Computed values

Task: estimate the r2SCAN result for Na3Co4As4 in I-43m, #217.
Answer: shear modulus μ 48 GPa and tensile modulus 120 GPa

Q: What does G0W0 with spin-orbit coupling give for lead metaniobate (PbNb2O6) in C2/c, #15?
A: The theoretical bandgap is 4.41 eV.

Task: estimate the r2SCAN+U result for Hf3V4O16 in P-1, #2.
Answer: ΔEf -2.90 eV per atom

Q: What does r2SCAN give for SrCa2MgTe4 in R-3m, #166?
A: The ΔEf is -1.70 eV per atom.

Task: estimate the HSE06 result for HfSi2O6 in C2, #5.
Answer: theoretical bandgap 6.88 eV

Task: estimate the r2SCAN result for LaMgZnNbN4 in I-4, #82.
Answer: atomic volume 13.7 Å³/atom

Task: estimate the r2SCAN result for a (110)-oriented BeAlRhSe4 surface in Imma, #74.
Answer: surface energy γ 0.58 J m-2

Task: estimate the r2SCAN+rVV10 result for a (310)-oriented Ca3SnTe4 surface in Pm-3m, #221.
Answer: surface energy γ 0.55 J m-2

Task: estimate the PBEsol result for a (111)-oriented TiCoRuAl surface in F-43m, #216 (without spin polarization).
Answer: surface energy γ 3.22 J m-2

Task: estimate the r2SCAN+U result for Mn2PdO6 in Pbcn, #60.
Answer: ΔEf -1.38 eV per atom

Task: estimate the phonons at Γ and the response to a field (r2SCAN+rVV10) result for Tl3AsSe3 in P213 (temperature: 600, bands: hse06, carriers: holes, doping: 19).
Answer: static dielectric constant used in AMSET 23.5 and effective energy of the polar optical phonons 13 meV

Task: estimate the r2SCAN result for a (100)-oriented YCoN surface in P4_2/mmc, #131.
Answer: surface energy γ 1.91 J m-2

Q: What does r2SCAN+U give for Mg8Ni3Mn2O13 in P1?
A: The ΔEf is -2.45 eV per atom.

Q: What does r2SCAN give for a (21-30)-oriented LuMn3B2 surface in P6/mmm, #191?
A: The surface energy γ is 2.30 J m-2.

Q: What does vdW-DF-cx give for rhodium ditelluride (RhTe2) in R-3m, #166?
A: The mass density is 7.97 g cm⁻³, the E_compound − E_competing phases is 93 meV atom⁻¹ and the density of states at the Fermi level is 0.42 per eV per atom.
In the lab, RhTe2 (pyrite, Pa-3) shows a density of 8.89 g/cm³ (polycrystal, X-ray density from lattice parameter).

Task: estimate the r2SCAN+U result for MgRh2TiO6 in R3.
Answer: shear modulus μ 93 GPa and tensile modulus 245 GPa

Q: What does Boltzmann equation in PET-MAD, on a structure that the potential relaxed and DFT didn't give for K2BeSnTe4 in C2/c (temperature: 300)?
A: The direction-averaged lattice thermal conductivity at 300 K from the phonon BTE with a machine-learning interatomic potential is 0.27 W m-1 K-1, the κph at 300 K along the most thermally conductive direction, from the BTE using a machine learning potential (MLP) is 0.31 W m-1 K-1, the min. principal κL (300 K, BTE, MLIP) is 0.19 W m-1 K-1, the κph anisotropy ratio (max/min, 300 K, MLFF + BTE) is 1.67, the average isotopically pure lattice thermal conductivity at 300 K (BTE, machine-learning potential) is 0.27 W m-1 K-1 and the MLIP-predicted mean relative line width of the phonon modes at 300 K from the Peierls-Boltzmann equation is 7.82 %.

Task: estimate the r2SCAN+U result for Nb3V3O8 in P2/m.
Answer: shear modulus μ 116 GPa and tensile modulus 284 GPa

Task: estimate the Boltzmann equation in r2SCAN result for IrPTe in Pbca.
Answer: fraction of the phonon thermal conductivity carried by interband tunneling at 300 K (r2SCAN BTE) 0.00 %, r2SCAN Boltzmann-transport lattice thermal conductivity anisotropy (highest/lowest direction) at 300 K 1.75, lattice thermal conductivity along the least conductive direction at 300 K (BTE, r2SCAN) 16.97 W m-1 K-1, mean ratio of phonon line width to phonon frequency at 300 K (DFT-BTE, r2SCAN) 0.20 % and avg. lattice thermal conductivity (LTC) at 300 K with the r2SCAN meta-GGA 24.7 W m-1 K-1

Q: What does r2SCAN give for GaGe2Si2As in P3m1?
A: The incompressibility is 79 GPa.

Q: What does linear response in r2SCAN give for Ra7BaPd2Te2 in P-3m1, #164?
A: The electron-phonon coupling constant λ (r2SCAN) is 0.11.

Q: What does r2SCAN give for beryllium silicate (Be2SiO4) in Pmn2_1, #31?
A: The ΔEf is -2.94 eV per atom.
Experimentally, Be2SiO4 (R-3) has a formation enthalpy of -2145.6 kJ/mol (298 K).

Task: estimate the HSE06 result for calcium metagermanate (CaGeO3) in R-3, #148.
Answer: theoretical Eg (direct) 6.15 eV and bandgap calculated with spin–orbit coupling (SOC) 5.78 eV

Q: What does r2SCAN give for a (110)-oriented MnCoGe surface in Ima2, #46?
A: The surface energy γ is 1.53 J m-2.

Task: estimate the r2SCAN+rVV10 result for RbGaSb4 in Pnma, #62 (temperature: 300).
Answer: lattice thermal conductivity along the most conductive direction at 300 K (BTE, r2SCAN) 3.48 W m-1 K-1, isotope-pure κph at T = 300 K, averaged over directions (BTE, r2SCAN) 1.72 W m-1 K-1, four-phonon contribution to the total scattering rate of heat-carrying phonons at 300 K (BTE, r2SCAN) 14.1 %, κ-weighted median phonon MFP (r2SCAN, BTE, 300 K) 19.6 nm, lattice contribution to the thermal conductivity along a at 300 K (Boltzmann transport, r2SCAN functional) 0.85 W m-1 K-1 and b-axis lattice thermal conductivity at 300 K from the Boltzmann transport equation with r2SCAN 3.48 W m-1 K-1

Task: estimate the r2SCAN result for a (110)-oriented Cu2CdTiSe4 surface in Pmn2_1, #31.
Answer: surface energy γ 0.26 J m-2

Task: estimate the r2SCAN+rVV10 result for a (311)-oriented TcTeSe surface in F-43m, #216.
Answer: surface energy γ 0.86 J m-2

Task: estimate the G₀W₀@r2SCAN, with spin-orbit coupling where it matters, at 300 K result for ScSiS3 in P-31m, #162.
Answer: hole DOS effective mass (G0W0) 4.51 m0

Q: What does r2SCAN give for Th3Os in Cmcm, #63?
A: The net magnetization is 0.00 μ_B/atom.

Q: What does r2SCAN give for Mg3NbN3F in R3m, #160?
A: The ΔEf is -1.55 eV per atom.

Task: estimate the r2SCAN result for Cs6Rb2HfSnO8 in P21.
Answer: shear modulus μ 11 GPa and tensile modulus 28 GPa

Q: What does HSE06 give for CuPtO2 in Pmna, #53 (temperature: 300)?
A: The proportion of heat-carrying phonon scattering due to 4-phonon interactions at 300 K (Peierls-Boltzmann equation, HSE06 hybrid functional) is 10.9 %, the cutoff MFP giving half of the total lattice thermal conductivity at 300 K by the BTE with the HSE06 hybrid functional is 237.6 nm and the increase in lattice thermal conductivity on isotopic purification at 300 K (HSE06) is 2.6 %.